PBEsol at r2SCAN's lattice run on rhombohedral perovskite LaAlO3, H_{i}-Vac_{La}, charge state -2, C2 symmetry finished: H-O bond distance at the defect site = 0.982 Å